Calculated properties

## amorphous 3:1:2 indium-gallium-zinc oxide, Zn atom (bonded to 3 O at 1.86 to 2.18 Å), defect-free, quenched sample 3
r2SCAN with semicore states results
remark: such values missed their lab check; a learned potential made the glass
zinc-67 quadrupolar coupling C_Q: -47.5 MHz

## amorphous 3:1:1 indium-gallium-zinc oxide, O atom (neighbours Zn at 1.97 Å (which has 4 O), In at 2.17 Å (6 O), In at 2.18 Å (6 O), In at 2.25 Å (6 O); 2.49 Å from the defect) with the most spin in its sphere at interstitial H (charge 0; as H on metal; nearest metals Zn at 1.7 Å, In at 1.9 Å, In at 3.4 Å, In at 3.5 Å and Zn at 3.6 Å)
HSE06 on r2SCAN geometries results
remark: a learned potential made the glass; the structure isn't a minimum in HSE06; this form is never the stable one in HSE06
isotropic component of the ¹⁷O hyperfine tensor: -31.0 MHz
smallest-magnitude ¹⁷O A-tensor principal component: 14.0 MHz
¹⁷O HFC tensor principal value of intermediate magnitude: 14.0 MHz
principal value of A(¹⁷O) with the largest magnitude: -122 MHz

## a free-standing (100) film of 6 cation layers cut from antipolar orthorhombic (Pbca) Hf0.5Zr0.5O2, indexed on a 10.0 × 5.2 × 5.1 Å cell, Hf and Zr in alternate planes, with 1 × (O replaced by NH) on each face per 27 Å² cell
HSE06 on r2SCAN+rVV10 geometries results
remark: not checked against measurements; sensitive to the arrangement of H
absolute difference in E_vac between the top and bottom surfaces: 0.00 eV
Δ(E_vac − E_VBM) relative to the bare film (bulk VBM, mean of the two faces): -0.85 eV

## alpha-gallium mononitride, zirconium–vacancy pair moving on the gallium sublattice, path: the lowest for long-range travel, charge -2
r²SCAN results
remark: a rival form or path lies close; not checked against measurements
migration energy E_m at ΔV/V_0 = -1.5% (hydrostatic): 2.729 eV
migration energy E_m at ΔV/V_0 = +1.5% (hydrostatic): 2.598 eV
migration energy at -2% biaxial strain in the (001) plane: 2.517 eV
migration energy at +2% biaxial strain in the (001) plane: 2.707 eV
diffusion barrier for the most favourable orientation under uniaxial [100] loading, strain -1%: 2.637 eV
diffusion barrier for the most favourable orientation under uniaxial [100] loading, strain +1%: 2.679 eV

## amorphous In-Ga-Zn oxide (In:Ga:Zn = 2:1:2), O atom (of a hydroxyl; neighbours Zn at 1.96 Å (which has 4 O), Zn at 2.28 Å (5 O), In at 2.53 Å (6 O); H at 0.968 Å; 0.97 Å from the defect) at interstitial H (charge -1; as a hydroxyl; nearest metals Zn at 2.5 Å, In at 2.6 Å, Ga at 2.6 Å, Zn at 2.6 Å and Zn at 2.7 Å)
LAK ΔSCF on r2SCAN geometries results
remark: a learned potential made the glass; it may ionize in a larger cell; metals trap two of the electrons, and in HSE06 such forms are almost never as stable as charge +1; without the cell's charged background, about 0.2 eV higher per unit of positive charge
core-electron binding energy shift ΔCEBE of O 1s from the O mean in the defect-free film: 0.58 eV

## SiHCl2 adspecies on the Si termination of TaSi2(10-12)
RPBE//rev-vdW-DF2 results
remark: the same calculation in rev-vdW-DF2 missed its lab check; some starts fell apart, so it may be short-lived
ΔE_f (vs. HCl(g), SiH4(g), H2(g)): -1.51 eV

## fluorinated rutile SnO2(110) surface (4.7 terminal and 4.7 bridging F per nm²) after adsorption of 0.8 HF per nm², 1.29 nm² cell
r2SCAN+rVV10 results
remark: sensitive to the slab's thickness
shift of the vacuum level from the unmodified surface, relative to the potential deep in the slab: 0.00 eV

## (La, Al) co-substituted perovskite SrTiO3 (1 La on Sr sites and 1 Al on Ti sites per 4 formula units), lowest arrangement found, (001) film clamped to the lattice of SrRuO3, space group P1
GGA-PBEsol results
remark: not checked against measurements; for one orientation of the dopants
energy cost of straining the stress-free cell: 18.1 meV per formula unit
½(σ_11 + σ_22) in the film plane (positive when tensile): 3.6 GPa
ε_biaxial (positive in tension): 1.04 %

## adsorbed cyclic C(CHCH3)CHCHCHCH on the CoAl(110) surface exposing both Al and Co
rev-vdW-DF2 results
remark: this method missed its lab check
adsorption energy E_ads (negative = bound): -2.40 eV
formation energy w.r.t. CH4(g) + H2(g): 5.87 eV

## amorphous oxide of Ga and Zn in the atomic ratio 1:2, O atom (bonded to 1 Ga and 2 Zn; 3.54 Å from the defect) at an O vacancy (charge 0; the missing O was bonded to 2 Ga and 1 Zn; nearest metals Ga at 1.5 Å, Ga at 1.6 Å, Zn at 2.0 Å, Zn at 2.7 Å and Zn at 3.6 Å)
HSE06 on r2SCAN geometries results
remark: such values missed their lab check; a learned potential made the glass
C_Q(¹⁷O): 5.32 MHz

## rutile titanium(IV) oxide, V_O defect, charge 0, spin 1, about C1 symmetry, nucleus: Ti with 6 O at 2.00 to 2.03 Å, with the most spin
DD-PBE0 on HSE06 geometries results
remark: hardly checked against measurements for such a metal; the orbital term is left out, and may be large
titanium-47 axial hyperfine parameter b, defined by A∥ = a + 2b: 5.25 MHz

## CNH2* dissociation into NH2* and C* on Co(0001)
harmonic transition-state theory on RPBE//rev-vdW-DF2 results
log10 of the forward rate coefficient in s⁻¹ at 200 °C: -6.8
log10 of the forward rate coefficient in s⁻¹ at 300 °C: -3.5
log10 of the forward rate coefficient in s⁻¹ at 400 °C: -1.2
log₁₀(k_−1/s⁻¹), reverse step, per site with θ = 1 for each reacting adsorbate, T = 300 °C: 2.9

## AlH(N(CH3)2) on Mo(110)
rev-vdW-DF2 results
remark: a bond is so stretched that an adsorbate may be little more than its pieces
nearest surface Mo distance from adsorbate Al: 2.58 angstrom
nearest surface Mo distance from adsorbate N: 2.40 angstrom
nearest surface Mo distance from adsorbate H: 1.89 angstrom
adsorbate Al–N bond length: 1.89 angstrom
d_max(C-N) within the adsorbate: 1.48 angstrom

## reactant complex of the gas-phase ligand exchange Cu(iPr-amd) + BH3 → CuH + BH2N(C(CH3)(NCH(CH3)2))(CH(CH3)2), singlet; iPr-amd: N,N'-diisopropylacetamidinate
ωB97X-D3(BJ) results
Cu–N separation for the bond that undergoes scission in the reaction: 1.94 angstrom
copper-nitrogen bond order from Mayer analysis for the bond that the reaction breaks: 1.07
B–H separation for the bond that undergoes scission in the reaction: 1.32 angstrom
boron-hydrogen bond order from Mayer analysis for the bond that the reaction breaks: 0.53
Cu–H distance (bond formed in the reaction): 1.61 angstrom
Mayer bond order of the new Cu–H bond made by the reaction: 0.41

## e + CoH2F → H + CoHF+ + 2e (dissociative ionization, gas phase)
B2GP-PLYP-D3(BJ)//ωB97X-D3(BJ) results
remark: not checked against measurements; a ground state's spin is unsure; a species has a lower, rearranged form
0 K thermochemical limit for the reaction: 11.42 eV

## α-cristobalite SiO2(101) surface with a single-silanol density of 4.9 nm⁻², reaction O-AlMe(OiPr)* + O3 → O-Al(OiPr)(CH2-OOOH)* (oxidant's insertion; following O-H* + AlMe2(OiPr) → O-AlMe(OiPr)* + CH4; the grafted Al is bonded to one O and one OH of the surface), 1.63 nm² cell
transition-state theory on HSE06-D3(BJ)//r2SCAN+rVV10 results
remark: not checked against measurements; one determinant describes ozone poorly
log10(rate/s⁻¹) per free site from the gas at 1 Torr, 100 °C: -2.0
log10(rate/s⁻¹) per free site from the gas at 1 Torr, 200 °C: -1.2
log10(rate/s⁻¹) per free site from the gas at 1 Torr, 300 °C: -0.6
log10(rate/s⁻¹) per free site from the gas at 1 Torr, 400 °C: -0.2
log10 k (s⁻¹) for barrier crossing from the adsorbed state, 100 °C: 5.2
log10 k (s⁻¹) for barrier crossing from the adsorbed state, 200 °C: 6.6